compound; symmetry; case; functional; largest spin moment on one atom [μB]
2H-molybdenum diselenide; No. 194; neutral Mo-on-Se antisite defect (Mo_Se), biaxial ε_∥ = +3.6% on (0001), 24 atoms/cell; LDA; 1.699